rev-vdW-DF2 gives WCl$_6$ adsorbed on the bare (110) facet of W (coverage 0.88 per nm², reacted: split into WCl4 (on W) and 2 × Cl (on W), 2 W-Cl bonds opened) (remark: the same calculation in r2SCAN+rVV10 missed its lab check) a reactive adsorption energy from the gas (negative if exothermic) of -7.97 eV.

transition-state theory on r2SCAN+rVV10 gives bis(cyclopentadienyl)ruthenium adsorbed on (2×2) oxygen-covered Ru(0001) surface (¼ ML in threefold hcp sites) (1.01 nm² cell) (remark: not checked against measurements) a Arrhenius activation energy of molecular desorption (250 °C) of 1.04 eV, a log10 of the prefactor of molecular desorption in s⁻¹ (250 °C) of 16.7, a log10 of the rate constant of molecular desorption in s⁻¹ (150 °C) of 4.2, a log10 of the rate constant of molecular desorption in s⁻¹ (250 °C) of 6.6, a log10 of the rate constant of molecular desorption in s⁻¹ (350 °C) of 8.2 and a log10 of the rate constant of molecular desorption in s⁻¹ (450 °C) of 9.3.

r2SCAN+rVV10 gives the band of the umbrella of CH3 bonded to O (mixed with the scissor of CH2 bonded to two C; 3 modes per cell) at the reacting site after the step O-H* + Si(nPr)(OMe)3 → O-Si(nPr)(OMe)2* + MeOH on a-SiO$_2$ (4.1 OH/nm²) (1.5 nm² cell) (remark: such values missed their lab check in r2SCAN+rVV10; one small patch, and a learned potential made the glass; the product may have lower forms) a harmonic wavenumber (intensity-weighted mean) of 1476 cm-1 and a harmonic wavenumber with D in place of H of 1100 cm-1.

r2SCAN meta-GGA gives a Rh antisite on the Al site in RhAl (space group Pm-3m) a relaxation volume (108-site supercell) of 2.5 Å³ and a Bader charge of the antisite Rh atom of -0.41 e.

r2SCAN+rVV10 gives the reaction O(g) → O(surface) on O-covered Rh(100) at a coverage of 7.0 O atoms/nm², starting from the clean surface (1.15 nm² cell) (remark: this method missed its lab check; its electronic state is in doubt) a mean reaction energy (from zero up to this coverage) of -4.99 eV.

r2SCAN meta-GGA gives a Ga atom (bonded to 5 O; 3.99 Å from the defect) at an O vacancy holding one H (charge -1; as H on metal; the missing O was bonded to 1 In, 1 Ga and 1 Zn; nearest metals In at 1.8 Å, Zn at 1.9 Å, Ga at 2.1 Å, In at 2.7 Å and In at 3.5 Å) in amorphous form of InGaZnO$_4$ (remark: not checked against measurements; a learned potential made the glass; it may ionize in a larger cell; metals trap two of the electrons, and in HSE06 such forms are almost never as stable as charge +1; without the cell's charged background, about 0.2 eV higher per unit of positive charge; with the core hole its sign may differ) an initial-state Ga 1s binding-energy shift (relative to its element's mean in the defect-free film) of 0.13 eV and an initial-state Ga 1s binding-energy shift (relative to the same atom without the defect) of 0.02 eV.

HSE06 (partly with r2SCAN force constants) + T-matrix and Boltzmann transport gives Hf on Si's site in β-Si3N4 (space group P63/m) (neutral, 1e20 defects/cm³) (remark: the same calculation in r2SCAN missed its lab check; this method makes the pure crystal's conductivity far too high) a lattice thermal conductivity at 300 K (perpendicular to c) of 43.4 W/(m K) and a lattice thermal conductivity at 300 K (along c) of 81.7 W/(m K).

RPBE//rev-vdW-DF2 predicts that adsorbed layer of H atoms on Si-terminated tetragonal MoSi$_2$(112) (1.24 nm² cell) (remark: not checked against measurements) has a mean formation energy per adsorbate (0.8 per nm², against H2(g)) of -0.47 eV, a mean formation energy per adsorbate (2.4 per nm², against H2(g)) of -0.42 eV, a mean formation energy per adsorbate (4.8 per nm², against H2(g)) of -0.33 eV, a mean formation energy per adsorbate (7.3 per nm², against H2(g)) of -0.28 eV, a mean formation energy per adsorbate (9.7 per nm², against H2(g)) of -0.26 eV and a mean formation energy per adsorbate (12.1 per nm², against H2(g)) of -0.16 eV.

LAK predicts that Hf$_3$Ni$_4$Ge$_4$ (space group Immm) (r2SCAN structure, axes a < b < c) has a product ρλ of resistivity and mean free path (constant mean free path, along a) of 28.5 ×10⁻¹⁶ Ω m², a product ρλ of resistivity and mean free path (constant mean free path, along b) of 40.6 ×10⁻¹⁶ Ω m², a product ρλ of resistivity and mean free path (constant mean free path, along c) of 57.8 ×10⁻¹⁶ Ω m² and a product ρλ of resistivity and mean free path (constant mean free path, from the conductivity's mean over directions) of 39.0 ×10⁻¹⁶ Ω m².

r2SCAN+rVV10 gives PH$_3$ on θ = 0.25 ML O (fcc hollows, 2×2) on Ir(111) (coverage 0.98 per nm², intact) (remark: not checked against measurements; at best metastable, as a reacted form is lower in r2SCAN+rVV10) an adsorption energy (negative if bound) of -2.32 eV.

r2SCAN+rVV10//rev-vdW-DF2 predicts that the reaction CO2* → CO* + O* on Si-terminated CoSi2(111) precovered with 3.6 CO per nm² (1.12 nm² cell) (remark: not checked against measurements) has a reaction energy (each species adsorbed separately) of 0.65 eV.

r2SCAN ΔSCF on r2SCAN+rVV10 geometries gives a Hf atom (bonded to 4 O, and to 3 O of the surface) of intact adsorbed Hf(OMe)4 on hydroxylated α-Al2O3(0001), with 15.3 bridging OH per nm² (coverage 0.73 per nm²) (remark: its lab check passed, but had no case like this; its calibration, in a metal, may not carry over; less sure for a transition metal in a compound) a core-level Hf 4f7/2 binding energy (from the vacuum level of the adsorbate-free surface, calibrated to one measured line) of 20.14 eV.

HSE06 hybrid DFT gives polar orthorhombic (Pca21) ZrO$_2$ with Pr on 6.25% of the cation sites and compensating vacancies on 1.56% of the O sites (stress-free, one quasi-random Zr30Pr2O63 cell) (remark: not checked against measurements; 4f levels left out) a calculated band gap (counting any defect levels) of 4.9 eV.

rev-vdW-DF2 predicts that CO adsorbed on Pt(111) has a zero-point energy change on adsorption of 0.05 eV, a net Bader charge on the adsorbate of -0.20 e, a work function change on adsorption (one adsorbate per 1.29 nm²) of 0.20 eV and a highest harmonic wavenumber of the adsorbate of 1740 cm-1.

HSE06 on r2SCAN geometries predicts that an In atom (neighbours O at 2.10, 2.14, 2.18, 2.30 and 2.50 Å; H at 1.83 Å; nearest metal In at 3.17 Å; 1.83 Å from the defect) at an O vacancy holding two H (charge +2; as one H on metal and a hydroxyl; the missing O was bonded to 4 In; nearest metals In at 2.1 Å, In at 2.2 Å, In at 2.7 Å, In at 3.1 Å and In at 3.5 Å) in amorphous In-Zn oxide (In:Zn = 2:1) (remark: such values missed their lab check, which had only other elements; a learned potential made the glass) has a quadrupole coupling C_Q of ¹¹⁵In of 373 MHz and a field-gradient asymmetry η of 0.21.

r2SCAN-D4//ωB97X-D3(BJ) predicts that the WH$_2$Cl$_3$ + Cl⁺ + 2e⁻ channel in the electron ionization of gas-phase WH$_2$Cl$_4$ (remark: not checked against measurements; a structure keeps a stray imaginary mode) has a thermochemical threshold energy at 0 K of 15.94 eV.

r2SCAN on r2SCAN+rVV10 geometries predicts that a surface Ni atom (bonded to 5 Si, and to I of the adsorbate; level with the adsorbate-free surface's top heavy atom) beside reacted SiH2I2 (split into SiH2 (on Ni and Si), I (on Ni) and I (on Si)) on clean NiSi(010) (Pnma setting, b the shortest axis) (coverage 0.89 per nm²) (remark: the thin slab distorts; the surface is metastable, as it has a lower form; other products may be lower) has a Bader charge of Ni (ground state) of -0.17 e and a Bader charge of Ni (with the core hole, counting its charge) of 0.15 e.

HSE06+rVV10 on r2SCAN+rVV10 geometries predicts that one Ir atom on free-standing graphene with a divacancy whose 4 rim atoms are replaced by N and O in turn (remark: the same calculation in r2SCAN+rVV10 missed its lab check) has a binding energy (at its deepest site, against the free atom, positive if bound) of 4.64 eV and an energy relative to an adatom on the pristine sheet (at its deepest site) of -3.47 eV.

DFT (PBEsol) predicts that SrHgPb (space group P6$_3$mc) (r2SCAN structure) has a ballistic conductance per area (across the (0001) plane) of 0.129 ×10¹⁵ S/m², a ballistic conductance per area (across the (10-10) plane) of 0.144 ×10¹⁵ S/m², a ballistic conductance per area (across the (11-20) plane) of 0.145 ×10¹⁵ S/m² and a ballistic conductance per area (across the (10-11) plane) of 0.143 ×10¹⁵ S/m².

r2SCAN meta-GGA predicts that N at the coincidence interface of Rh(111) with bcc Ta(110) (most stable interstitial site, one solute atom per 0.75 nm², matched at 6:5 surface cells, rotated by 19.5°, Ta strained by -0.4% and -2.4%) (remark: not checked against measurements; an idealized interface, with no sites tried inside the Ta) has a segregation energy from an interstitial site in bulk Rh (negative if bound) of -3.54 eV.

r2SCAN+rVV10 predicts that the reaction Hf(NMe2)4 → Hf(NMe2)3* + NMe2* (Hf(NMe2)4 = tetrakis(dimethylamido)hafnium) at a full inhibitor layer of aniline (bound by aniline + OH* → C6H6N* + H2O; 4.2 per nm²), less one molecule per cell, on Cu$_2$O(100) with 5.6×10¹⁴ cm⁻² bridging OH (copper native oxide model) (1.43 nm² cell) has a Bader charge of the reacting Cu atom at the transition state of 0.62 e, a Bader charge of the reacting O atom at the transition state of -1.31 e, a Bader charge of the reacting Hf atom at the transition state of 2.47 e and a Bader charge of the reacting N atom at the transition state of -1.16 e.

scalar-relativistic CCSD(T) predicts that an isolated pair of neutral Be and C atoms (lowest electronic state found, relative to the separate atoms) (remark: not checked against measurements) has an interaction energy (0.6 Å apart) of 48.74 eV, an interaction energy (0.7 Å apart) of 31.99 eV, an interaction energy (0.8 Å apart) of 20.96 eV, an interaction energy (0.9 Å apart) of 13.23 eV, an interaction energy (1 Å apart) of 8.017 eV and an interaction energy (1.1 Å apart) of 4.369 eV.

r2SCAN meta-GGA predicts that L10 TiAl(111) with a flat, clean surface (111 Å² surface cell) (remark: not checked against measurements) has a fraction of reflected electrons that keep their in-plane wavevector of 1 and a fraction of electrons reflected into another band of 0.03.

PBEsol ΔSCF on r2SCAN geometries gives an O atom (bonded to 3 Al at 1.76 to 2.03 Å; 2.7 Å from the defect's centre; 5.3 Å into the amorphous Al2O3 from the electrode's outer plane) at interstitial O (3.5 Å into the amorphous Al2O3 from the electrode's outer plane) in a stack of amorphous Al$_2$O$_3$ capacitor with Mo(110) electrodes and 6.2 excess O atoms per nm² (remark: atoms' shifts narrowly missed their lab check; one small model of the interface; the stack has a lower, rebuilt form; includes a wider rearrangement of the stack; the shift's zero is unsure by a few tenths of an eV) a core-level O 1s binding-energy shift (relative to the mean line 3 to 5.5 Å from the metal in the amorphous Al2O3 without the defect) of -0.28 eV, an initial-state part of the O 1s shift (relative to the mean line 3 to 5.5 Å from the metal in the amorphous Al2O3 without the defect) of -0.49 eV and a final-state (screening) part of the O 1s shift (relative to the mean line 3 to 5.5 Å from the metal in the amorphous Al2O3 without the defect) of 0.21 eV.

r2SCAN-D4//ωB97X-D3(BJ) predicts that an intermediate of the gas-phase ligand exchange IrCl(CO)3 + BH3 → IrH(CO)3 + BH2Cl (singlet, with both the old and the new bonds) (remark: not checked against measurements) has an enthalpy at 298 K relative to the separated reactants of -95.5 kJ/mol.

rev-vdW-DF2 gives a lone Nb adatom on Ti-terminated TiN(111) with nothing else adsorbed a distance to the nearest Ti atom (at the easiest hop's saddle) of 2.56 Å, a height above the clean surface's outermost atom (at the easiest hop's saddle) of 2.03 Å, a Bader charge (at the easiest hop's saddle) of -0.50 e and a magnitude of its Hirshfeld spin moment (at the easiest hop's saddle) of 1.86 μB.

r2SCAN+rVV10//rev-vdW-DF2 predicts that the reaction Al(CH3)2ClF* + TaF4* → Ta(CH3)F4* + Al(CH3)ClF* on Al-terminated Al3Ta(110) (remark: the same calculation in rev-vdW-DF2 missed its lab check; the saddle is only one stage's, and another may be higher; the barrier may be too low, as DFT didn't follow the whole path; DFT didn't follow the whole path) has an activation barrier from the separately adsorbed reactants of 0.83 eV.

transition-state theory on rev-vdW-DF2//r2SCAN+rVV10 predicts that the reaction [C6H17N2Si]* + Mo(cht)(CO)3 → [C6H17N2Si]Mo(cht)(CO)2* + CO (Mo(cht)(CO)3 = tricarbonyl(cycloheptatriene)molybdenum) at a full inhibitor layer of bis(dimethylamino)dimethylsilane (bound by SiMe2(NMe2)2 → SiC6H17N2* + ½ H2; 2.0 per nm²) on bare Mo(110) (1.54 nm² cell, gas at 10 Pa) (remark: not checked against measurements; an unconfirmed saddle; with estimated vibrations) has a log10 of the rate constant of the reaction from the adsorbed state in s⁻¹ (250 °C) of -6.2.

ωB97X-D3(BJ) gives the gas-phase protolysis RhCl3 + HI → RhCl2I + HCl (remark: a ground state's spin is unsure) a Rh-Cl distance (reacting bond in the first reactant) of 2.16 Å, a Rh-Cl Mayer bond order (reacting bond in the first reactant) of 1.09 and a Hirshfeld charge on the Rh in the first reactant of 0.47 e.

r2SCAN+rVV10 predicts that lone Nb atom on a substrate-free pristine 1H-WS$_2$ single layer (at the transition state for passing through) has a deformation energy of the sheet of 8.69 eV.

rev-vdW-DF2 predicts that CHCHCCCHCH adsorbed on Si-terminated IrSi(011) (axes b < a < c) (remark: this method missed its lab check) has a formation energy (against CH4(g) and H2(g)) of 6.83 eV.

scalar-relativistic LDA gives the W + Pb system (two neutral atoms in free space) (lowest electronic state found, relative to the separate atoms) (remark: not checked against measurements) an interaction energy (0.45 Å apart) of 7952.3 eV, an interaction energy (0.5 Å apart) of 5524.8 eV, an interaction energy (0.6 Å apart) of 2846.7 eV, an interaction energy (0.7 Å apart) of 1582.7 eV, an interaction energy (0.8 Å apart) of 919.6 eV and an interaction energy (0.9 Å apart) of 553.7 eV.